Eu/AlGaN₂(000-1) Schottky contact by r2SCAN with HSE06 band edges (remark: this method failed its lab check) => E_c − E_F at the interface 2.24 eV, E_F − E_v at the interface 1.95 eV
VPd₂/AlGaN₂(000-1) Schottky contact by r2SCAN with HSE06 band edges (remark: this method failed its lab check) => E_c − E_F at the interface 2.35 eV, E_F − E_v at the interface 1.83 eV